At the DFT-r2SCAN level, ZnCu₂GeTeSe₃ [No. 8] shows a mean distance from the Zn site to its 4 nearest neighbours of 2.527 Å. At the DFT-r2SCAN level, Li2ZnSnSe2Te2 [C2] shows a mean distance from the Zn site to its 4 nearest neighbours of 2.574 Å. According to DFT-r2SCAN, Zn₄STe₃ [No. 8] has a mean distance from the Zn site to its 4 nearest neighbours of 2.575 Å. According to DFT-r2SCAN, Zr₂ZnSi₂ [No. 15] has a mean distance from the Zn site to its 4 nearest neighbours of 2.501 Å. At the DFT-PBEsol level, ZnHgSeTe [No. 8] shows a mean distance from the Zn site to its 4 nearest neighbours of 2.578 Å. According to DFT-HSE06, Zn₂Si₂PSb₃ [No. 5] has a mean distance from the Zn site to its 4 nearest neighbours of 2.583 Å. According to DFT-r2SCAN, Zn₄Hg₂Se₄TeS [No. 8] has a mean distance from the Zn site to its 4 nearest neighbours of 2.493 Å.